According to HSE06-D3(BJ)//r2SCAN+rVV10, the reaction O-SiMe2(NMe2)* + N2H4 → O-SiMe2(NHNH2)* + HNMe2 (co-reactant's ligand exchange; following O-H* + SiMe2(NMe2)2 → O-SiMe2(NMe2)* + HNMe2; the grafted Si is bonded to one O of the surface) on SiO$_{2}$(101) surface (α-cristobalite) bearing 4.9 OH/nm² as single silanols (surface supercell of 1.63 nm²) (remark: r2SCAN+rVV10 missed its lab check on barriers; a higher saddle may lie on the way) has a forward reaction barrier from the adsorbed state of 1.43 eV, an E$_{TS}$ − E(separated reactants) of 0.56 eV and a reverse barrier from the adsorbed products of 0.71 eV.
According to RPBE//r2SCAN+rVV10, the etch step (*Si)GeH2Cl + HF(g) → *SiH + GeH2ClF(g) (HF breaking the last Ge-Si back bond) on Si(111), with one H on each top Si atom (1.15 nm² cell) (remark: r2SCAN+rVV10 missed its lab check on barriers) has a ΔE‡ relative to the adsorbed reactants of 1.94 eV, an energy of the transition state with respect to the infinitely separated reactants of 1.82 eV and a reverse barrier from the adsorbed products of 2.08 eV.